DFT results

1. Hf2S (P6_3/mmc), -0.75% biaxial strain in the (11-20) plane: DFT (PBE) DOS near EF (about ±0.2 eV) 0.383 states/eV per atom, strain energy 1.702 meV atom⁻¹, mean biaxial stress (tension positive) -1.874 GPa
2. Ti3Ta3C4Si2 (P3m1), +4.5% biaxial strain in the (10-10) plane, other dimensions held: SevenNet-0 (machine-learned potential) strain energy 64.42 meV atom⁻¹, mean biaxial stress (tension positive) 16.59 GPa